B2GP-PLYP-D3(BJ)//ωB97X-D3(BJ) predicts that gaseous MnCp(CO)(SMe2) (name: carbonyl(cyclopentadienyl)(dimethyl sulfide)manganese) (remark: the singlet is spin-contaminated, so the true gap is probably about twice this; spin-contaminated) has an electronic energy of the singlet state with respect to the triplet state of 0.06 eV.